Within PBEsol, the band of the Si-O stretch of OH bonded to Si (mixed with the bend of OH bonded to Si; motion of the slab's own bonds; 6 modes per cell) at the reacting site before the step O-H* + SiMe3(NMe2) → O-SiMe3* + HNMe2 on alpha-cristobalite SiO₂ (101) surface carrying 4.9 × 10¹⁴ single silanols/cm² (cell covering 1.6 square nanometres) (remark: not checked against measurements; rough, from few k-points) is found to have an infrared intensity (per cell, summed over both in-plane directions) of 790 km/mol.